Within GGA-PBEsol, rhombohedral CrV2MoO6 [#146] (remark: not the ground state) is found to have a mean density of states in a window of roughly ±0.4 eV centred on EF of 0.504 states/eV per atom, a spin polarization near the Fermi level of 37.62 % and a maximum local spin moment of 2.091 μ_B.
A neutral Si-on-Al antisite (Si_Al) in half-Heusler LiAlSi (vs. pure elements, 48 atoms/cell) was studied in PET-MAD-S 1.6 (machine-learned potential), where its formation enthalpy equals 1.04 eV.